First-principles data

According to r2SCAN + T-matrix and Boltzmann transport, Ba on Ga's site in wurtzite GaN in P63mc (charge -1, no free-carrier scattering, averaged over directions) (remark: this method missed its lab check on dopants that give free carriers; the defect's scattering is probably a little low) has a defect concentration giving Δκ_L/κ_L,0 = −10% at 300 K of 1.9e+18 cm⁻³ and a defect concentration giving Δκ_L/κ_L,0 = −50% at 300 K of 3.9e+19 cm⁻³.